Simulation summary

When O diffusion along the coincidence interface of Mo(110) with Ti-terminated TiN(111) (matched at 14:13 surface cells, rotated by 0.8°, TiN strained by 0.2% and -2.7%) is calculated with r²SCAN (remark: this method missed its lab check; an idealized interface), the Q along [-111] (formation + migration) is 1.74 eV and the Q along [1-12] (formation + migration) is 1.74 eV. We ran r²SCAN+rVV10 on tetragonal (P42/nmc) HfO2 with Y on 6.25% of the cation sites and compensating vacancies on 1.56% of the O sites, with the dopants filling adjacent cation planes in turn, normal to the polar phase's b axis (stress-free, Hf30Y2O63 cell) (remark: the tetragonal cell is distorted, and is tetragonal only on average) and found that its mean net Bader charge of Y is 2.26 e, its mean net Bader charge of Hf is 2.73 e and its mean net Bader charge of O is -1.37 e. We ran PBEsol ΔSCF on r²SCAN+rVV10 geometries on an Al atom (in C3H10AlN; bonded to H and N, and to Co and Si of the surface) of reacted AlH3(NMe3) (split into C3H11AlN (on Co and Si) and H (on Co)) on CoSi2(111) (bare, Si-Co-Si termination) (coverage 0.91 per nm²) (remark: not checked against measurements; other products may be lower) and found that its core-level Al 2p3/2 binding-energy shift (relative to Al bonded to 3 H and N in gaseous AlH3(NMe3), after adding the adsorbate-free surface's work function) is 0.03 eV. When Ti dissolved in tantalum carbide (TaC) (#225) (rich limits set by the pure elements or spontaneous vacancies, ignoring other compounds) is calculated with optB86b-vdW on r²SCAN geometries (remark: the same calculation in r2SCAN missed its lab check), the equilibrium activation energy Q for diffusion via Ta vacancies in the Ta-rich limit, measured from its lowest-energy site is 8.61 eV and the equilibrium activation energy Q for diffusion via Ta vacancies in the C-rich limit, measured from its lowest-energy site is 8.01 eV. We ran HSE06 ΔSCF on r²SCAN+rVV10 geometries on a surface Ga atom (bonded to 4 O; 1.2 Å below the surface's top heavy atom; one of 4 alike) of bare amorphous InGaZnO4 (remark: its lab check passed, but had no case like this; one small patch, and a learned potential made the glass) and found that its ΔEB(Ga 2p3/2) relative to the substrate line is 0.15 eV. We ran ωB97X-D3(BJ) on gaseous W(CF3)F5 (name: pentafluoro(trifluoromethyl)tungsten) and found that its Hirshfeld charge of the tungsten atom is 0.93 e, its total Hirshfeld charge of the CF₃ fragment is -0.12 e and its partial charge (Hirshfeld) per terminal F on the central W is -0.16 e. We ran HSE06 on Ge on Si's site next to interstitial O in α-quartz SiO2 (P3221) (charge -1, spin 1/2, about C1 symmetry, nucleus: Si with 4 O at 1.60 to 1.62 Å, 4.25 Å from the atom with the most spin) and found that its ∫(ρ↑ − ρ↓) dV over the atom's Voronoi cell is -0.001 electrons. When the reaction BH3(g) → BH2* + H* (dissociative adsorption) at the two atoms of one dimer (bare Ge and bare Ge) on clean Si(001)-2×1, with its top three layers of Ge (2.36 nm² cell) is calculated with RPBE//r²SCAN+rVV10 (remark: not checked against measurements), the adsorption energy before reaction (negative if bound) is -0.84 eV and the energy of the product relative to the separated reactants is -0.78 eV. When dissociation of adsorbed CH3CH2CH2 into CH3CH2CH* and H* on Al-terminated Al3Ta(110) is calculated with harmonic transition-state theory on RPBE//rev-vdW-DF2, the log10(k1/s⁻¹), forward step, T = 200 °C is -5.2, the log10(k1/s⁻¹), forward step, T = 300 °C is -2.1, the log10(k1/s⁻¹), forward step, T = 400 °C is 0.1 and the log10(k_rev/s⁻¹) at 300 °C, per site at unit coverages is 3.1. When the reaction O-H* + Mo(NtBu)2(NMe2)2 → O-Mo(NtBu)2(NMe2)* + HNMe2 (Mo(NtBu)2(NMe2)2 = bis(tert-butylimido)bis(dimethylamido)molybdenum) on amorphous TiO2 with 4.1 OH per nm² (1.46 nm² cell, gas at 10 Pa) is calculated with transition-state theory on HSE06-D3(BJ)//r²SCAN+rVV10 (remark: r2SCAN+rVV10 missed its lab check on sticking probabilities; a lower path may exist; one patch of a glass that a learned potential made; with estimated vibrations), the Arrhenius activation energy referenced to the adsorbed state at 250 °C is 0.11 eV, the lg(k/s⁻¹) for the reaction starting from the adsorbed state, 250 °C is 12.8, the decadic logarithm of the reverse reaction rate constant, k in s⁻¹, at 250 °C is 4.8 and the log10 of the reaction probability per impingement at T = 250 °C is -0.1. When the reaction RuCp2* → Ru(cyclo[CCHCHCHCH])(Cp)* + H* on Ru(0001) precovered with 5.0 O per nm² (1.59 nm² cell) is calculated with rev-vdW-DF2, the r(C···H) of the scissile bond in the transition structure is 1.56 Å, the transition-state imaginary-mode wavenumber with immobile slab atoms, sign dropped is 797 cm-1, the net QTAIM charge on the adsorbate in the transition state is 0.02 e and the ZPE difference between transition state and initial state is -0.18 eV. When CH3CCHC(CH3)O adsorbed on Al/Co-terminated CoAl(110) is calculated with rev-vdW-DF2, the adsorbate net charge from Bader charge analysis is -1.75 e, the work function change upon adsorption at one adsorbate per 0.91 nm² is -0.82 eV and the largest harmonic frequency of the adsorbed species is 3026 cm-1.